First-principles data

[r²SCAN] tetragonal Ti3VRh4 [#139] (remark: doubtful: the cell and its end members may not have kept one structure): TiRh–VRh mixing energy (P4/mmm endmembers as reference) = -5.044 meV atom⁻¹